Simulation summary

LaSn3(100) (Pm-3m)/Zr3GeO8(001) (I-42m) / r2SCAN+rVV10 with HSE06 band edges (remark: this method failed a lab check: a barrier's change between two metals on one substrate) / electron injection barrier: 0.94 eV / hole injection barrier: 4.78 eV
interface between Sc5Si3 and diamond(111) / r2SCAN with HSE06 band edges (remark: this method failed its lab check) / electron injection barrier: 4.15 eV / hole injection barrier: 1.15 eV
Hf-terminated SrHfO3(101) (orthorhombic perovskite type)–Ba(110) interface / r2SCAN+rVV10 with HSE06 band edges / electron injection barrier: 0.76 eV
WB2(0001) (P63/mmc)/ZrSe3(001) (P21/m) / r2SCAN+rVV10 with HSE06 band edges (remark: this method failed a lab check: a barrier's change between two metals on one substrate) / electron injection barrier: -0.11 eV / hole injection barrier: 1.06 eV
Cu as an interstitial at the interface of TiSi(111) on Si(001), 1.12×10¹⁴ per cm² / DFT-HSE06 (remark: another sort of site lies lower; a nearly equal site gives another shift; an idealized interface; the same calculation in r2SCAN failed its lab check) / electron Schottky barrier height: 0.39 eV / Schottky barrier height for holes: 0.76 eV
YMg(110) (Pm-3m)/Te(10-10) (P3121) / r2SCAN+rVV10 with HSE06 band edges (remark: this method failed a lab check: a barrier's change between two metals on one substrate) / electron injection barrier: 0.45 eV / hole injection barrier: -0.04 eV
interface between CrB and InAs(110) / r2SCAN with HSE06 band edges (remark: this method failed its lab check) / electron injection barrier: -0.57 eV / hole injection barrier: 0.82 eV
interface between Cu and Ge(110) / r2SCAN with HSE06 band edges / electron injection barrier: 0.56 eV / hole injection barrier: 0.09 eV [measured: Cu on Ge: Schottky barrier for electrons 0.48 eV (300 K, n-type)]